Computed values

[PBEsol ΔSCF on r2SCAN+rVV10 geometries] clean NiSi(010) surface (indexed in Pnma with b as the shortest axis), surface Ni atom (bonded to H and 5 Si, and to Al of the adsorbate; 0.2 Å above the adsorbate-free surface's top heavy atom) beside intact adsorbed AlH3(NMe3), surface concentration Γ = 0.89 nm⁻² (remark: its lab check passed, but had no case like this; the thin slab distorts; the surface is metastable, as it has a lower form; its calibration, in a metal, may not carry over; at best metastable, as a reacted form is lower): Ni 2p3/2 binding energy (referenced to the Fermi level, calibrated to one measured line) = 853.17 eV
[RPBE ΔSCF on r2SCAN+rVV10 geometries] clean NiAl(110) surface, surface Ni atom (bonded to 6 Al and 4 Ni, and to Al of the adsorbate; 0.2 Å below the adsorbate-free surface's top heavy atom) beside intact adsorbed AlCl3, surface concentration Γ = 1.08 nm⁻² (remark: its lab check passed, but had no case like this): Ni 2p3/2 binding energy (referenced to the Fermi level, calibrated to one measured line) = 853.20 eV, Ni 2p3/2 relative binding energy (substrate line set to zero) = 0.32 eV